DFT results

formula  symmetry  functional  result
SbAlPAs  No. 115  rMS-RPBEl  formation energy from the elements 0.05 eV per atom
In4NP2As  Pmm2  DFT-HSE06  theoretical band gap Eg 0.00 eV